First-principles data

Formula; Space group; System; Method; Remark; Result
Cu3Au-type TiZn3; -; -; optB88-vdW; -; "electronic DOS in a window of about ±0.2 eV centered on the Fermi energy 0.815 states/eV per atom; average vF 3.444 10⁵ m/s; GH 49.80 GPa; Hill-averaged Young's modulus 128.4 GPa; elastic stiffness constant C11 134.6 GPa; elastic stiffness constant C12 84.56 GPa"
BaCuHfO4; I4mm; pressurized to 8 GPa; DFT (PBE); doubtful; electronic DOS in a window of about ±0.2 eV centered on the Fermi energy 0.093 states/eV per atom
TiFe; Pm-3m; -; DFT (r2SCAN); doubtful; "electronic DOS in a window of about ±0.2 eV centered on the Fermi energy 0.202 states/eV per atom; average vF 5.314 10⁵ m/s"
YHfCoNi; Pmc21; -; DFT-LDA; -; electronic DOS in a window of about ±0.2 eV centered on the Fermi energy 0.777 states/eV per atom
FeCoB2; Pmn21; -; RPBE; -; "electronic DOS in a window of about ±0.2 eV centered on the Fermi energy 0.598 states/eV per atom; spin polarisation near the Fermi level -68.60 %; maximum spin magnetic moment on a single atom 1.167 μ_B"
GaSbAs2; R3m; in the unit cell of GaAlAs2; DFT (PBE); -; "electronic DOS in a window of about ±0.2 eV centered on the Fermi energy 0.470 states/eV per atom; average vF 8.267 10⁵ m/s"
RuNiCuAl; P4mm; uniaxial strain ∥ [001]: +2%, transverse dimensions constant; DFT (PBE); -; "electronic DOS in a window of about ±0.2 eV centered on the Fermi energy 0.995 states/eV per atom; average vF 2.593 10⁵ m/s"
InAuPdSn; P3m1; on the lattice of InAuNiSn; DFT (PBEsol); -; "electronic DOS in a window of about ±0.2 eV centered on the Fermi energy 0.409 states/eV per atom; average vF 9.454 10⁵ m/s; Drude ħω_p (rms average over x, y and z) 7.684 eV; bare in-plane plasma frequency ωp,ab 8.533 eV; ħω_p,c 5.613 eV; ⟨ρλ⟩ (orientational average) 9.241 10⁻¹⁶ Ω m²"
AlB2-type LuB2; P6/mmm; -; DFT (PBE); -; "electronic DOS in a window of about ±0.2 eV centered on the Fermi energy 0.285 states/eV per atom; average vF 6.956 10⁵ m/s"
KVOTe; Pmm2; -; DFT (r2SCAN); -; "electronic DOS in a window of about ±0.2 eV centered on the Fermi energy 0.267 states/eV per atom; average vF 4.427 10⁵ m/s; spin polarisation near the Fermi level 68.42 %; maximum spin magnetic moment on a single atom 2.201 μ_B"
HfSnSe4; P4/mmm; in the unit cell of HfVSe4; DFT-LDA; -; electronic DOS in a window of about ±0.2 eV centered on the Fermi energy 0.468 states/eV per atom
Nb3Ge; Pm-3n; in the unit cell of V3Ge; rev-vdW-DF2; -; electronic DOS in a window of about ±0.2 eV centered on the Fermi energy 1.018 states/eV per atom
Mg2PdAg; P4/mmm; biaxial ε∥ = +3.6%, (110) plane; DFT (PBE); -; "electronic DOS in a window of about ±0.2 eV centered on the Fermi energy 0.357 states/eV per atom; average vF 9.351 10⁵ m/s; energy difference ΔE with respect to the unstrained lattice 15.41 meV per atom; average in-plane stress (tensile positive) 3.780 GPa"
ordered CoNiAs1.5P0.5; Pmm2; pressurized to 5 GPa; DFT (PBE); -; electronic DOS in a window of about ±0.2 eV centered on the Fermi energy 0.596 states/eV per atom
Sc2ZnPb; P4/mmm; uniaxial strain ∥ [100]: +4.5%, transverse dimensions constant; TPSS; -; "electronic DOS in a window of about ±0.2 eV centered on the Fermi energy 0.706 states/eV per atom; average vF 3.145 10⁵ m/s"
A15 Mo3Si; -; sheared by +1.5% between the [110] and [001] axes; DFT (PBEsol); doubtful; electronic DOS in a window of about ±0.2 eV centered on the Fermi energy 0.490 states/eV per atom
Cd2AsBr; P-6m2; in the unit cell of Cd2AsI; DFT-LDA; -; "electronic DOS in a window of about ±0.2 eV centered on the Fermi energy 0.300 states/eV per atom; average vF 4.512 10⁵ m/s"
ordered NiSi0.25Ge0.75; Pm; biaxial ε∥ = +2%, (001) plane; DFT (PBE); -; "electronic DOS in a window of about ±0.2 eV centered on the Fermi energy 0.298 states/eV per atom; energy difference ΔE with respect to the unstrained lattice 7.200 meV per atom; average in-plane stress (tensile positive) 4.099 GPa"
NaTiNBr; R3m; (11-20)-plane biaxial strain: +2%, cell clamped out of plane; DFT (PBE); doubtful; "electronic DOS in a window of about ±0.2 eV centered on the Fermi energy 0.319 states/eV per atom; spin polarisation near the Fermi level 66.40 %"
FeCoPtMn; Pmmm; -; BLYP; not the ground state; "electronic DOS in a window of about ±0.2 eV centered on the Fermi energy 1.510 states/eV per atom; average vF 2.602 10⁵ m/s; spin polarisation near the Fermi level 42.00 %; maximum spin magnetic moment on a single atom 2.005 μ_B"
ordered PtGe0.5Si0.5; Pmma; biaxial ε∥ = +1.5%, (001) plane; DFT (PBE); -; "electronic DOS in a window of about ±0.2 eV centered on the Fermi energy 0.191 states/eV per atom; energy difference ΔE with respect to the unstrained lattice 4.636 meV per atom; average in-plane stress (tensile positive) 3.359 GPa"
Ta2NbW2C5; R-3m; +3% biaxial strain in the (0001) plane; SCAN; -; electronic DOS in a window of about ±0.2 eV centered on the Fermi energy 0.380 states/eV per atom
orthorhombic PtSi; Pnma; +3% shear strain between [001] and [100]; DFT (r2SCAN); -; electronic DOS in a window of about ±0.2 eV centered on the Fermi energy 0.221 states/eV per atom
AuCdGe8; Cmmm; -; PW91; doubtful; electronic DOS in a window of about ±0.2 eV centered on the Fermi energy 0.389 states/eV per atom
SrZnOsO4; I4mm; -; DFT (PBEsol); -; electronic DOS in a window of about ±0.2 eV centered on the Fermi energy 0.426 states/eV per atom
Pt3Cd3ZnSn; Pmm2; -; DFT-LDA; -; electronic DOS in a window of about ±0.2 eV centered on the Fermi energy 0.349 states/eV per atom
Mo2Re2ZnAl; Cm; +3.6% biaxial strain in the (100) plane; revPBE; -; electronic DOS in a window of about ±0.2 eV centered on the Fermi energy 0.624 states/eV per atom
Pt4Zn3Ga3; P2/m; -; DFT-LDA; -; electronic DOS in a window of about ±0.2 eV centered on the Fermi energy 0.373 states/eV per atom
Sr2RuPbO6; P4/mmm; -; DFT (PBEsol); doubtful; "electronic DOS in a window of about ±0.2 eV centered on the Fermi energy 0.202 states/eV per atom; spin polarisation near the Fermi level -44.28 %; maximum spin magnetic moment on a single atom 1.637 μ_B"
KFe2As2; I4/mmm; -; DFT (PBE); -; "electronic DOS in a window of about ±0.2 eV centered on the Fermi energy 0.828 states/eV per atom; spin polarisation near the Fermi level -63.20 %; maximum spin magnetic moment on a single atom 0.986 μ_B"
NiSi2; Fm-3m; pressurized to 12 GPa; DFT (r2SCAN); -; "electronic DOS in a window of about ±0.2 eV centered on the Fermi energy 0.258 states/eV per atom; average vF 6.381 10⁵ m/s"
Ga4N3Sb; P3m1; -; DFT (r2SCAN); -; electronic DOS in a window of about ±0.2 eV centered on the Fermi energy 0.121 states/eV per atom